r2SCAN run on ordered MgAu2Se2.5S1.5 in #1 finished: average electron effective mass = 0.96 m_e
PBEsol run on Cu2PbSiSe2Te2 in #5 finished: hole effective mass (harmonic mean over directions) = 0.755 m_e
HSE06 run on ScNaTe2 in P-421m finished: minimum optical phonon frequency ω_min at the Γ point (imaginary modes negative) = -58.31 1/cm
LDA run on Al3BN4 in #215, under 6 GPa finished: minimum optical phonon frequency ω_min at the Γ point (imaginary modes negative) = 338.5 1/cm, mean electronic dielectric constant ε∞ = 4.749, n_avg (long-wavelength limit, mean over directions) = 2.179, birefringence Δn (ne − no) = 0.000
LDA run on Bi3Ga4Sb in #215 finished: volume = 29.8 Å³ per atom
PET-OMat-S (machine-learned potential) run on Mn5Mg2STe6 in #160 (remark: not the ground state) finished: G_Hill = 11.27 GPa, modulus of elasticity (Hill average) = 30.75 GPa, elastic constant C11 = 55.56 GPa, elastic constant C12 = 29.68 GPa, elastic constant C13 = 26.46 GPa, elastic constant C33 = 62.34 GPa
PBEsol run on ordered In0.5Ga0.5As0.5Sb0.5 in #99, +1.5% equibiaxial strain in (001), other strain components zero finished: in-plane ρ0 × λ (⊥ c) = 11.22 10⁻¹⁶ Ω m², ρλ figure of merit for c-axis transport = 51.02 10⁻¹⁶ Ω m², total energy per atom referenced to zero strain = 3.916 meV/atom, mean in-plane normal stress in the tension-positive convention = 1.633 GPa
r2SCAN run on LuK3BrCl5 in #1, in the Rb3LuBrCl5 lattice finished: low-frequency dielectric constant = 6.5
PBEsol run on BiGa2Al3As6 in P3m1 finished: formation energy from the elements = -0.23 eV/atom
PBEsol run on Ni2AlGa in P4/mmm, on the lattice of Pd2AlGa (remark: without LO-TO splitting) finished: top zone-centre optical mode = 207 1/cm
LAK run on MgScZr2 in P4mm (remark: doubtful: it includes the strain energy of another functional's geometry) finished: formation energy from the elements = 0.01 eV/atom
r2SCAN run on ThCr2Si2-type Ir2GdSi2, under biaxial strain of -2% in the (001) plane finished: net spin moment = 0.00 Bohr magnetons per atom
r2SCAN+rVV10 run on FeCaO3 in #221, in the BaFeO3 lattice finished: calculated bandgap energy = 0.00 eV
PET-OMAD-S (machine-learned potential) run on MgHgTe2 in I-42d, at 3 GPa finished: volume = 31.7 Å³ per atom
HSE06 run on ZnIr2V in #123, under biaxial strain of +1% in the (001) plane finished: volume = 13.8 Å³ per atom
PET-OMat-S (machine-learned potential) run on MgBeGe2As4 in #121 finished: bulk elastic modulus = 58 GPa